Simulation summary

Calculations on ZrHfBr8 (space group P2, monoclinic) with PET-OMAD-S+D3(BJ) (machine-learned potential) yield a compression modulus of 15 GPa. Calculations on a neutral Se vacancy (next to 1 Al and 3 Ni) in LiAlNi4Se8 (space group I-4m2) (28-atom cell) with PBE yield a density of states N(E) averaged over approximately E_F ± 0.4 eV of 0.623 states/eV per atom.